DFT results

## AlZn3La in I4mm, (100) facet, slab thickness = 4.3 Å
vdW-DF-cx results
remark: doubtful: it includes the strain energy of another functional's geometry
surface energy per unit area: 1.6 J/m^2

## Cu3CoTi4 in I4mm, neutral Ti vacancy (site 1 of 3), supercell of 32 atoms
HSE12s results
mean density of states in a window of roughly ±0.4 eV centred on EF: 0.614 states/eV per atom

## Fe6Si in R-3m, Cr-on-Fe substitution (next to 8 Fe), 1-in-24 replacement
r²SCAN results
remark: doubtful
unit cell dimension a: 4.023 Å
c: 17.22 Å
mean dopant–neighbour distance over the 8 closest atoms: 2.479 Å
change in cell volume per atom: 0.206 %

## SnInAg6 in P-6m2, neutral Sn self-interstitial, supercell size: 24 atoms, reference: pure elements
GGA-PBEsol results
remark: doubtful
formation energy E_f: 3.0 eV

## Rh9TaPu2 in P-3m1
GGA-PBEsol results
E_form: -0.3 eV per atom

## Ti4RuPd in P4/mmm, (110) surface, 6.5 Å film
GGA-PBEsol results
surface energy per unit area: 2.3 J/m^2

## Ga4PAs3 in Pm, neutral antisite As on the P sublattice (site 2 of 2), supercell size: 32 atoms, reference: pure elements
LDA results
remark: doubtful: it includes the strain energy of another functional's geometry
formation energy E_f: 0.1 eV

## Al4Pd5Ta in P4/mmm, (110) facet, slab thickness = 6.3 Å
r²SCAN results
mean nearest-neighbour (NN) spacing: 2.564 Å
geometric slab thickness excluding atomic radii: 4.440 Å
closest atom–atom distance: 2.470 Å

## PdPt2 in I4/mmm, neutral Pt vacancy, supercell of 27 atoms
HSE results
mean density of states in a window of roughly ±0.4 eV centred on EF: 1.063 states/eV per atom

## AlGa4Sb5 in I-4, neutral antisite Al on the Sb sublattice (next to 4 Ga), supercell of 30 atoms
GGA-PBEsol results
calculated widest gap in the density of states around EF: 0.337 eV
calculated energy of the lowest unoccupied state relative to the highest occupied state: 0.000 eV
experiment: Al0.2Ga0.8Sb (alloy, F-43m): band gap 0.94 eV (300 K, cast ingot, p-type 8.6e17 to 2.8e18 cm-3, optical)

## Al3Ga2PdMg3 in P31m, neutral Ga vacancy, supercell of 27 atoms
GGA-PBEsol results
mean density of states in a window of roughly ±0.4 eV centred on EF: 0.371 states/eV per atom

## infinite-layer CuCaO2, Te-on-Cu substitution, 1-in-8 replacement
r²SCAN results
unit cell dimension a: 3.893 Å
c: 3.188 Å
mean dopant–neighbour distance over the 4 closest atoms: 2.004 Å
change in cell volume per atom: 3.936 %

## NaK3O2 in P-3m1
GGA-PBEsol results
remark: doubtful
c: 6.049 Å

## K2SO3 in P-3m1, Ra substituting for K (site 3 of 3), 1 in 12
MGGAC results
net spin magnetization integrated over the cell: 1.001 μ_B
maximum site-projected spin moment: 0.107 μ_B

## ScZn2Ga2 in I4/mmm
GGA-PBEsol results
lowest ω_opt(Γ) (< 0 if imaginary): 75.22 cm⁻¹

## Mn2TiS4 in C2/m
optB86b-vdW results
total magnetic moment per atom: 0.8 μB per atom

## Nb2Ta3C5 in Immm, (010) facet, slab thickness = 8.9 Å
r²SCAN results
mean nearest-neighbour (NN) spacing: 2.131 Å
geometric slab thickness excluding atomic radii: 6.803 Å
closest atom–atom distance: 2.033 Å

## zincblende GaP, B-on-Ga substitution, 1-in-27 replacement
GGA-PBEsol results
calculated widest gap in the density of states around EF: 1.336 eV
calculated energy of the lowest unoccupied state relative to the highest occupied state: 1.336 eV
experiment: undoped GaP (F-43m): band gap 2.24 eV (300 K)

## MnLaSi in P4/nmm, neutral La vacancy, supercell of 24 atoms
GGA-PBEsol results
average outward movement of the atoms coordinating the defect site: -0.040 Å
maximum atomic displacement in the host lattice: 0.143 Å

## GaNi5FeMn in Amm2
GGA-PBEsol results
mean density of states in a window of roughly ±0.4 eV centred on EF: 1.084 states/eV per atom
near-EF spin polarization: -14.75 %
arithmetic mean of the Voigt and Reuss shear moduli: 77.78 GPa
Hill-averaged Young's modulus: 204.9 GPa
highest zone-center phonon frequency of the computed cell: 299.1 cm⁻¹
maximum site-projected spin moment: 2.861 μ_B

## Ir2Hf2La in I4/mmm, (100) facet, slab thickness = 4.5 Å
mTASK results
work function Φ: 2.9 eV

## MnAu2Ga in Fm-3m
LDA results
total magnetic moment per atom: 0.9 μB per atom

## ZnCd2MgTe4 in Cm
GGA-PBEsol results
V/N: 32 Å^3/atom

## Hg4MgSe2S2Te in C2
SevenNet-0+D3(BJ) (machine-learned potential) results
highest zone-center phonon frequency of the computed cell: 321.8 cm⁻¹
mixing energy relative to MgHg4S4Te and MgHg4Se4Te in the I-4m2 structure: -12.12 meV atom⁻¹

## Ti2C in Fd-3m, La substituting for Ti, 1 in 32
GGA-PBEsol results
substitution energy E_sub: 2.8 eV

## In2Al3Sb5 in Imm2, (010) surface, 11.1 Å film
r²SCAN results
surface energy per unit area: 0.5 J/m^2

## SnCu2LaSb in P4/nmm, (110) facet, slab thickness = 6.6 Å
HSE results
mean density of states in a window of roughly ±0.2 eV centred on EF: 0.272 states/eV per atom

## CdCl2, neutral Cl vacancy in a sheet, supercell of 36 atoms
WC results
calculated widest gap in the density of states around EF: 2.562 eV
calculated energy of the lowest unoccupied state relative to the highest occupied state: 0.409 eV

## TaFr2SCl5 in I4mm, neutral Cl self-interstitial, supercell size: 36 atoms, reference: pure elements
GGA-PBEsol results
remark: doubtful
formation energy E_f: 1.8 eV

## Zn3Cu2Rh2 in R-3m
MS-PBEl results
calculated band gap: 0.0 eV

## Ga2Zr6P in P-62m
GGA-PBEsol results
ΘD (elastic): 381.2 K

## ZnAu2Ca2 in P4/mbm, (100) facet, slab thickness = 7.3 Å
r²SCAN results
work function Φ: 2.8 eV